Simulation summary

1. SiO2/Si(001), Si dangling bond (backed by three Si, a centre of the Pb family) near the interface, 1.0 Å into the Si from interface 1: TASK (remark: one site in one model; shallow levels aren't counted) ground-state charge state in the p-type limit (EF at the Si VBM) 0.00 e, q(EF = EC), Si -1 e
2. SiH2(NHtBu)2 adsorbed on bare monoclinic HfO2(-111), coverage 0.76 per nm², intact: ωB97M-V//r2SCAN+rVV10 (remark: not checked against measurements; at best metastable, as a reacted form is lower in r2SCAN+rVV10) binding energy to the surface (negative if bound) -2.60 eV
3. aqueous cleavage of the Sn-O bond of Sn(CH3)(OH)2-OSn(OH)2CH3 (a cluster model of a tin-oxo resist) by H2O2 (keeping its O-O bond), 3 further explicit waters, etchant at 1 mol/L, a path on which the metal first binds the new group: B3LYP-D4/C-PCM (remark: this method missed its lab check; the metal has fewer neighbors than in many solids, so may react far more easily than its film; the metal may hold too few waters; ωB97M-V's barriers on metals are below measured ones; forms with a further bridge, which can be much lower, were left out) free energy difference at 25 °C between the two points that fix the ωB97M-V barrier (upper minus lower) 22.9 kJ/mol
4. beta-N4Si3 in P63/m, No. 176, Pt replacing Si (PtSi), charge +1, spin 1/2, about Cs symmetry, nucleus: N with 2 Si at 1.72 to 1.74 Å and 1 Pt at 1.96 Å, 1.96 Å from the atom with the most spin, mean of 2 alike: HSE06 net p-electron spin within the atom's projector augmented-wave sphere 0.091 electrons
5. gas-phase dissociative electron attachment e⁻ + Si(NMe2)3(OH) → Si(NMe2)3 + OH⁻: ωB97M-V//ωB97X-D3(BJ) (remark: not checked against measurements) thermodynamic threshold (T = 0 K) 4.09 eV
6. 6-atom W cluster on the hydroxylated α-Al2O3(0001) surface (bridging OH density 15.3 nm⁻²), lowest heaped or upright form: r2SCAN+rVV10 min. d(W–W), intracluster 2.35 Å, nearest-neighbour distance to surface O 2.24 Å, Bader net charge on the supported cluster (positive = electron-deficient) 0.22 e, total Hirshfeld spin moment of the cluster 1.7 Bohr magnetons, cluster adhesion energy referenced to the unrelaxed gas-phase cluster in its supported shape (positive means bound) 3.69 eV
7. NO on γ-phase TiAl(110) with Al termination, 1.37 nm² cell: optB88-vdW//rev-vdW-DF2 (remark: not checked against measurements; at best metastable in rev-vdW-DF2; the program warned about an electronic state) average E_ads at 11.7 adsorbates/nm², negative for exothermic adsorption -2.71 eV
8. In2O3 with an amorphous structure, O atom (bonded to 3 In; 3.07 Å from the defect) (the higher in shift of 2 such) at an O vacancy holding one H (charge +1; as H on metal; the missing O was bonded to 4 In; nearest metals In at 1.9 Å, In at 2.2 Å, In at 2.3 Å, In at 2.5 Å and In at 3.7 Å): r2SCAN (remark: not checked against measurements; a learned potential made the glass; without the cell's charged background, about 0.2 eV higher per unit of positive charge; with the core hole its sign may differ) O 1s BE shift (initial state only) vs. mean O BE of the defect-free film 0.11 eV, O 1s BE shift (initial state only, same atom, defective minus pristine) 0.12 eV
9. Si(100)-(2×1), with one H on each dimer atom, reaction Si(nPr)(OMe)3 → Si(nPr)(OMe)2* + OMe* (opening one of the surface's Si-Si bonds; Si(nPr)(OMe)3 = trimethoxy(propyl)silane), 1.18 nm² cell, gas at 10 Pa: transition-state theory on r2SCAN+rVV10 (remark: this method missed its lab check on sticking probabilities; with estimated vibrations) log10 of the attempt frequency for reaction from the adsorbed state in s⁻¹ at 250 °C 9.6, log10 of the rate constant from the adsorbed state in s⁻¹ at 250 °C -6.9
10. methylated amorphous SiO2 with 2.8 × 10¹⁴ Si-CH3/cm² and 1.4 × 10¹⁴ OH/cm² (SiOCH model), PH3 adsorbed, 1.45 nm² cell: r2SCAN+rVV10 (remark: one patch of a glass that a learned potential made; the slab may have a lower form) minimum interatomic distance between P of the adsorbed molecule and H of the substrate surface 2.46 Å, total Bader charge of the adsorbed molecule 0.05 e
11. w-Al0.67Sc0.33N:B with B at 16.7% of cation sites, (0001) film at +3% biaxial strain, one quasi-random Al24Sc16B8N48 cell, single domain: r2SCAN (remark: not checked against measurements) piezoelectric coefficient e33 3.03 C/m2, piezoelectric coefficient e31 -0.41 C/m2, piezoelectric coefficient e15 -0.16 C/m2, thin-film piezoelectric stress constant e31,f (clamped) -2.59 C/m2
12. gaseous MoCl3(NEtMe), name: trichloro(ethylmethylamido)molybdenum: ωB97M-V without VV10//ωB97X-D3(BJ) (remark: not checked against measurements) static isotropic electronic polarizability α_iso 19.9 Å3
13. gas-phase dissociative electron attachment e⁻ + AsEt2 → AsEt + C2H5⁻: ωB97M-V//ωB97X-D3(BJ) (remark: not checked against measurements) thermodynamic threshold (T = 0 K) 2.68 eV
14. Ga2O3 with an amorphous structure, Ga atom (with a share of the trapped electrons; neighbours O at 1.88, 1.94, 2.04 and 2.07 Å; nearest metal Ga at 2.60 Å; 1.63 Å from the defect) at an O vacancy (charge 0; the missing O was bonded to 3 Ga; nearest metals Ga at 1.4 Å, Ga at 1.6 Å, Ga at 2.1 Å, Ga at 3.0 Å and Ga at 3.4 Å): HSE06 ΔSCF on r2SCAN geometries (remark: not checked against measurements; a learned potential made the glass) Ga 2p binding energy relative to the average for gallium in the defect-free film -0.29 eV
15. gaseous SbCl2Br: PBE0-D3(BJ) molecular dipole 2.37 D, HOMO level -8.38 eV, computed frontier orbital energy gap 6.26 eV, zero-point vibrational energy 8.0 kJ/mol, standard molar entropy at 298 K 358 J/(mol K), harmonic IR peak position of the most intense band 359 cm^-1
16. the gas-phase dissociative electron attachment e⁻ + Mo(CO)2(NO) → Mo(CO)2 + NO⁻: ωB97M-V//ωB97X-D3(BJ) (remark: not checked against measurements; unsure, as CCSD(T) disagrees; a ground state's spin is unsure) thermodynamic threshold (T = 0 K) 2.34 eV
17. Ti-for-Si substitution at the (112)[1-10] symmetric tilt grain boundary in WSi2 with the C11b structure, substituting for Si on the boundary plane, one solute atom per 0.82 nm²: r2SCAN (remark: not checked against measurements; the solute relaxes over 1 Å off that site) segregation energy relative to a substitutional site in bulk WSi2 (negative = favorable segregation) -1.44 eV
18. Lu2Ni12As7 in P-6, r2SCAN structure: LAK ⟨vF⟩ 2.22 ×10⁵ m/s
19. gas-phase dissociative electron attachment e⁻ + iBu → CH3CH(CH)CH3⁻ + H, parent molecule: isobutyl radical: PBE0-D3(BJ)//ωB97X-D3(BJ) (remark: not checked against measurements) thermodynamic threshold (T = 0 K) 4.01 eV
20. w-Al0.75Sc0.25N:La with La at 16.7% of cation sites, (0001) film at -1% biaxial strain, one quasi-random Al28Sc12La8N48 cell: PBEsol (remark: the same calculation in r2SCAN+rVV10 missed its lab check) squared thickness-mode coupling factor k_t² 10.1 %
21. CH3C(O)CHCO/Cu(111): RPBE//rev-vdW-DF2 (remark: the same calculation in rev-vdW-DF2 missed its lab check) ΔE_ads (negative for stable adsorption) 0.23 eV, ΔE_form with CH4, H2O and H2 gases as the energy reference 6.97 eV
22. first transition state in the aqueous cleavage of the Ge-H bond of GeH(GeH3)(OH)-H (a cluster model of germanium) by F⁻, 3 further explicit waters, etchant at 1 mol/L, associative path; at this point: Ge-F forms: ωB97M-V/SMD//B3LYP-D4 Wiberg index of the scissile Ge–H bond to the leaving group 0.87, IAO partial charge of the central Ge 0.72 e, q_IAO(leaving H) -0.18 e, Wiberg bond index (WBI) for the incipient Ge–F bond 0.12
23. Mo(NH2)(PF3)2(ads) on β-Mo2N(001) (Mo/N-term.): rev-vdW-DF2 (remark: this method missed its lab check; some starts fell apart, so it may be short-lived) formation energy with Mo(s), HF(g), PH3(g), NH3(g) and H2(g) as reference species -5.67 eV
24. diffusion of the Co self-interstitial along the coincidence interface of Si-terminated CoSi2(111) with two sheets of graphene, matched at 3:7 surface cells, rotated by 10.9°, graphene strained by 0.1% and 0.1%: RPBE+D4 (remark: the same calculation in r2SCAN missed its lab check; an idealized interface; not relaxed in its magnetic state; a lower path may exist; its dispersion energy is unsure) migration barrier along the easiest direction, referenced to bulk -0.70 eV, migration barrier in the easiest direction minus the bulk's, plus the segregation energy -0.86 eV